Calculated properties

With r²SCAN, we obtain for Ge3Se2S (space group C2/m) (remark: has imaginary modes; may be too low, without LO-TO splitting) a maximum phonon frequency of 231 cm⁻¹.